Simulation summary

HSE gives the Hf_W-V_S defect pair in a free-standing 2H-WS2 monolayer (remark: such sites, shapes and spins missed their lab check) a distance from the Hf atom to its nearest neighbour, S (charge +1) of 2.46 Å, a Bader charge of the Hf atom (charge +1) of 1.92 e, a distance from the Hf atom to its nearest neighbour, S (charge 0) of 2.45 Å, a Bader charge of the Hf atom (charge 0) of 1.90 e, a net spin moment (charge -1) of 1 μB and a distance from the Hf atom to its nearest neighbour, S (charge -1) of 2.47 Å.